Calculated properties

r²SCAN predicts that In4CuPd (I422) has a ΔH_f of -0.23 eV/atom.
r2SCAN+rVV10 gives TlCaTmBr6 (P-31c) (remark: 4f levels left out) a convex hull distance ΔE_hull of 19 meV/atom, a D_calc of 4.68 g/cm³ and a spin-orbit-corrected formation energy per atom of -1.896 eV/atom.